Compound & Theory & Remark & Electron injection barrier [eV] & Hole injection barrier [eV] \\
\hline
cubic NbN(100)/monoclinic Bi$_{2}$Se$_{3}$O$_{10}$(110) stack & r2SCAN+rVV10 with HSE06 band edges & this method failed a lab check: a barrier's change between two metals on one substrate & 0.183 & 4.51 \\